Q: What does LAK on r²SCAN geometries give for an In atom (neighbours O at 2.04, 2.09, 2.10 and 2.10 Å; nearest metal Zn at 3.21 Å; 4.87 Å from the defect) at an O vacancy (charge +1; the missing O was bonded to 1 Ga and 2 Zn; nearest metals Ga at 1.9 Å, Zn at 2.3 Å, Zn at 2.3 Å, Zn at 3.1 Å and In at 3.7 Å) in low-density amorphous structure of InGaZnO$_4$ at 5.24 grams per cubic centimetre (remark: not checked against measurements; a learned potential made the glass; the isotropic part lacks core polarization; this form is never the stable one in HSE06)?
A: The ¹¹⁵In isotropic hyperfine coupling constant is 46.2 MHz, the A$_{min}$(¹¹⁵In) (hyperfine principal value of smallest magnitude) is 45.2 MHz, the principal value of A(¹¹⁵In) with the second-largest magnitude is 45.5 MHz and the largest-magnitude principal value of the ¹¹⁵In hyperfine tensor is 47.7 MHz.